{"compound": "t-Hf0.5Zr0.5O2 (112) slab in vacuum (P42/nmc, 8 cation layers)", "system": "indices in the a, b, c = 3.6, 3.6, 5.2 Å setting, Hf/Zr alternating plane by plane, after adsorption of 1 H2O per side per 37 Å² cell", "method": "r2SCAN+rVV10", "remark": "the same calculation in HSE06 missed its lab check; it may have no barrier to the lower form; sensitive to the arrangement of H; only metastable; the k-mesh can miss a band edge", "bulk-referenced ionization potential on the side with the higher vacuum level [eV]": 8.00, "ionisation energy from the bulk band edge (face with the lower vacuum level) [eV]": 7.78}
{"compound": "slab model of the orthorhombic Pca21 HfO2 (100) surface (free-standing, 6 cation layers)", "system": "biaxially strained by -1.5%, bare surfaces, polar axis [001]", "method": "r2SCAN+rVV10", "remark": "the same calculation in HSE06 missed its lab check; the k-mesh can miss a band edge", "ionization energy from the bulk VBM averaged over both surfaces [eV]": 8.14}
{"compound": "a free-standing (101) film of 8 cation layers cut from polar orthorhombic (Pca21) ZrO2", "system": "polar axis c, with 3 HCl taken up on each face per 37 Å² cell", "method": "one-shot HSE06 on r2SCAN+rVV10 orbitals and geometries", "remark": "not checked against measurements; it may have no barrier to the lower form; sensitive to the arrangement of H; only metastable; the k-mesh can miss a band edge", "ionization energy at the positive polar face [eV]": 7.86, "ionization potential (IP) of the negative polar face [eV]": 8.23, "depth of the conduction band minimum below the vacuum level of the positive polar face [eV]": 4.04, "χ (P⁻ surface) [eV]": 4.42, "calculated bandgap (counting any surface states) [eV]": 3.8}